1. a-In–Ga–Zn–O with cation ratio In:Ga:Zn = 1:2:1, O atom (bonded to 1 In and 3 Zn; 3.41 Å from the defect) at an O vacancy (charge 0; the missing O was bonded to 1 In, 1 Ga and 1 Zn; nearest metals Ga at 1.6 Å, Zn at 1.8 Å, In at 2.5 Å, Zn at 3.2 Å and Ga at 3.3 Å): HSE06 on r²SCAN geometries (remark: such values missed their lab check; a learned potential made the glass) C_Q(¹⁷O) 3.24 MHz
2. low-density amorphous InGaZnO4 (5.53 g/cm³), O atom (bonded to 1 In, 1 Ga and 1 Zn; to 2 In, 1 Ga and 1 Zn without the defect; 3.38 Å from the defect) at an O vacancy with one H 3.2 Å away (charge -1; as H on metal; the missing O was bonded to 3 In and 1 Ga; the metals nearest to the vacant site are Zn at 1.4 Å, In at 1.8 Å, In at 2.3 Å, Ga at 3.0 Å and Ga at 3.5 Å): HSE06 on r²SCAN geometries (remark: such values missed their lab check; a learned potential made the glass; metals trap two of the electrons, and in HSE06 such forms are almost never as stable as charge +1; includes a lasting rearrangement of the glass; the sign means little, as η is near 1) C_Q(¹⁷O) 3.60 MHz
3. non-crystalline Ga-Zn oxide of metal composition Ga:Zn = 1:1, O atom (bonded to 1 Ga and 3 Zn; 2.73 Å from the defect) (the higher in coupling of 2 such) at an O vacancy (charge +2; the missing O was bonded to 2 Ga and 2 Zn; nearest metals Ga at 1.8 Å, Ga at 2.0 Å, Zn at 2.1 Å, Zn at 2.6 Å and Zn at 3.4 Å): LAK on r²SCAN geometries (remark: such values missed their lab check; a learned potential made the glass) C_Q(¹⁷O) -2.39 MHz
4. a-In–Ga–Zn–O with cation ratio In:Ga:Zn = 10:1:1, O atom (bonded to 3 In and 1 Zn; 3.76 Å from the defect) at interstitial H (charge -1; as H on metal; nearest metals Zn at 1.9 Å, Ga at 2.0 Å, In at 2.1 Å, In at 3.1 Å and In at 3.1 Å): DFT-r2SCAN (remark: such values missed their lab check; a learned potential made the glass; usually not the lowest form at this charge) C_Q(¹⁷O) -1.85 MHz, η (EFG) 0.85
5. non-crystalline In-Zn oxide of metal composition In:Zn = 1:2, O atom (bonded to 1 In and 3 Zn; 3.68 Å from the defect) at interstitial H (charge +1; as a hydroxyl; nearest metals Zn at 2.2 Å, In at 2.5 Å, In at 2.7 Å, Zn at 2.8 Å and Zn at 2.9 Å): LAK on r²SCAN geometries (remark: such values missed their lab check; a learned potential made the glass) C_Q(¹⁷O) -2.86 MHz
6. non-crystalline In-Zn oxide of metal composition In:Zn = 2:1, O atom (bonded to 4 In; 2.98 Å from the defect) at interstitial H (charge +1; as a hydroxyl; nearest metals In at 2.6 Å, In at 2.7 Å, In at 2.8 Å, In at 2.9 Å and In at 3.0 Å): HSE06 on r²SCAN geometries (remark: such values missed their lab check; a learned potential made the glass) C_Q(¹⁷O) -1.30 MHz
7. Ga2O3 in the amorphous state, O atom (bonded to 3 Ga; 3.39 Å from the defect) at interstitial H (charge -1; as a hydroxyl; nearest metals Ga at 2.4 Å, Ga at 2.6 Å, Ga at 2.8 Å, Ga at 2.8 Å and Ga at 2.9 Å): HSE06 on r²SCAN geometries (remark: such values missed their lab check; a learned potential made the glass; metals trap two of the electrons) C_Q(¹⁷O) 6.01 MHz
8. a-In–Ga–Zn–O with cation ratio In:Ga:Zn = 1:3:2, O atom (neighbours Ga at 1.82 Å (which has 4 O), Zn at 2.07 Å (4 O), Zn at 2.15 Å (5 O), In at 2.22 Å (5 O); 3.13 Å from the defect) at an O vacancy holding one H (charge -1; as H on metal; the missing O was bonded to 2 Ga and 2 Zn; nearest metals Ga at 1.8 Å, Zn at 2.2 Å, Ga at 2.4 Å, Zn at 3.3 Å and Ga at 3.6 Å): LAK on r²SCAN geometries (remark: such values missed their lab check; a learned potential made the glass; metals trap two of the electrons, and in HSE06 such forms are almost never as stable as charge +1) C_Q(¹⁷O) -3.15 MHz, η (EFG) 0.85
9. a-In–Ga–Zn–O with cation ratio In:Ga:Zn = 2:1:3, O atom (bonded to 3 In and 1 Ga; 3.06 Å from the defect) at interstitial H (charge +1; as a hydroxyl; nearest metals Ga at 2.4 Å, Zn at 2.6 Å, Zn at 2.7 Å, In at 2.7 Å and Ga at 3.0 Å): DFT-r2SCAN (remark: such values missed their lab check; a learned potential made the glass) C_Q(¹⁷O) 3.52 MHz, η (EFG) 0.48
10. amorphous Ga-Zn oxide (Ga:Zn = 1:2), O atom (bonded to 2 Ga and 2 Zn; 3.63 Å from the defect) at an O vacancy holding two H (charge +2; as one H on metal and a hydroxyl; the missing O was bonded to 1 Ga and 3 Zn; nearest metals Ga at 1.7 Å, Zn at 2.1 Å, Zn at 2.3 Å, Zn at 2.9 Å and Ga at 3.4 Å): DFT-r2SCAN (remark: such values missed their lab check; a learned potential made the glass) C_Q(¹⁷O) -2.37 MHz, η (EFG) 0.81
11. amorphous In-Ga oxide (In:Ga = 1:1), O atom (bonded to 2 In and 1 Ga; 3.95 Å from the defect) at an O vacancy holding one H (charge -1; as H on metal; the missing O was bonded to 1 In and 2 Ga; nearest metals Ga at 2.0 Å, Ga at 2.2 Å, In at 2.3 Å, In at 2.8 Å and In at 3.5 Å): DFT-r2SCAN (remark: such values missed their lab check; a learned potential made the glass; metals trap two of the electrons, and in HSE06 such forms are almost never as stable as charge +1; includes a lasting rearrangement of the glass) C_Q(¹⁷O) 5.26 MHz, η (EFG) 0.22
12. non-crystalline Ga-Zn oxide of metal composition Ga:Zn = 2:1, O atom (bonded to 2 Ga and 1 Zn at 1.85 to 1.97 Å), defect-free quenched configuration #5: r²SCAN with semicore states (remark: such values missed their lab check; a learned potential made the glass) C_Q(¹⁷O) 5.25 MHz
13. non-crystalline In-Ga oxide of metal composition In:Ga = 3:1, O atom (bonded to 3 In and 1 Ga; 3.44 Å from the defect) at interstitial H (charge -1; as H on metal; nearest metals Ga at 1.7 Å, In at 2.0 Å, Ga at 2.6 Å, In at 3.6 Å and Ga at 3.7 Å): LAK on r²SCAN geometries (remark: such values missed their lab check; a learned potential made the glass; usually not the lowest form at this charge) C_Q(¹⁷O) 2.51 MHz
14. amorphous In-Ga-Zn oxide (In:Ga:Zn = 5:1:3), O atom (bonded to 2 In and 2 Zn; 2.95 Å from the defect) at interstitial H (charge -1; as H on metal; nearest metals In at 1.8 Å, In at 1.9 Å, Zn at 2.7 Å, Zn at 3.4 Å and In at 3.4 Å): HSE06 on r²SCAN geometries (remark: such values missed their lab check; a learned potential made the glass; usually not the lowest form at this charge; includes a lasting rearrangement of the glass; the sign means little, as η is near 1) C_Q(¹⁷O) 1.99 MHz
15. non-crystalline Ga-Zn oxide of metal composition Ga:Zn = 5:1, O atom (bonded to 3 Ga and 1 Zn at 1.88 to 2.35 Å), defect-free quenched configuration #7: LAK on r²SCAN geometries (remark: such values missed their lab check; a learned potential made the glass) C_Q(¹⁷O) 4.04 MHz
16. non-crystalline In-Zn oxide of metal composition In:Zn = 5:1, O atom (bonded to 4 In; 3.88 Å from the defect) at interstitial H (charge +1; as a hydroxyl; nearest metals Zn at 2.4 Å, In at 2.6 Å, Zn at 2.7 Å, In at 2.7 Å and In at 2.8 Å): DFT-r2SCAN (remark: such values missed their lab check; a learned potential made the glass) C_Q(¹⁷O) 2.56 MHz, η (EFG) 0.57